Computed values

[HSE] double perovskite WCdBa₂O₆ (space group No. 225): calculated lowest direct band-gap energy E_dir = 4.722 eV
[GGA-PBEsol] MoLaSrRbO₆ (space group No. 216): calculated lowest direct band-gap energy E_dir = 1.837 eV
[WC] TiPbO₃ (space group No. 160): calculated lowest direct band-gap energy E_dir = 2.482 eV
[GLLB-SC] LiBiBr4, sheet, +0.5% biaxial strain in its plane: calculated lowest direct band-gap energy E_dir = 4.565 eV
[PBEsol0] AgAuHgSiSe4 (space group I-4) (remark: doubtful: the run may have ended in a false, metastable or unconverged electronic or spin state): calculated lowest direct band-gap energy E_dir = 0.361 eV
[GGA-PBE] GeO₂ (space group No. 119), -1% (100) biaxial strain: calculated lowest direct band-gap energy E_dir = 3.424 eV; vs experiment: unstrained GeO2 (rutile, P42/mnm): band gap = 4.68 eV
[HSE] CuNaSe (space group No. 129): calculated lowest direct band-gap energy E_dir = 1.263 eV
[GW (G0W0 from PBEsol)] Mg₂CaSb₂ (space group No. 164): calculated lowest direct band-gap energy E_dir = 1.992 eV
[GGA-PBEsol] BiMgNa (space group No. 129): calculated lowest direct band-gap energy E_dir = 0.168 eV
[GGA-PBEsol] 4H-SiC, initialized in the P63mc phase: calculated lowest direct band-gap energy E_dir = 3.234 eV; vs experiment: SiC (cubic, F-43m): smallest direct gap = 6.0 eV (300 K)
[HSE06@PBE] ordered Si₀.₅Sn₀.₅ (space group No. 186): calculated lowest direct band-gap energy E_dir = 0.609 eV
[HSE] SnS, nanosheet, uniaxial ε = +3.2% along the shortest lattice translation (remark: doubtful: the k-points may have missed a band edge, or a crossing of bands): calculated lowest direct band-gap energy E_dir = 1.792 eV
[HSE] WS₂, nanosheet: calculated lowest direct band-gap energy E_dir = 2.478 eV
[r2SCAN+D3(BJ)] In2Ga2SSe3 (space group P3m1), -1% biaxial strain in the (0001) plane: calculated lowest direct band-gap energy E_dir = 1.264 eV
[GGA-PBEsol] ordered Ga₀.₇₅Al₀.₂₅Sb₀.₅As₀.₅ (space group No. 25): calculated lowest direct band-gap energy E_dir = 0.209 eV
[B3LYP] zinc-blende CdSe (space group F-43m), -1.5% uniaxial strain along [001]: calculated lowest direct band-gap energy E_dir = 1.519 eV; vs experiment: unstrained CdSe (zincblende, F-43m): band gap = 1.7 eV (300 K)